First-principles data

Compound & Space group & Method & Computed direct band gap [eV] & Computed band gap in the presence of spin-orbit coupling [eV] \\
\hline
Cu2GeSeS2 & Imm2, no. 44 & hybrid DFT (HSE06) & 0.72 & 0.72 \\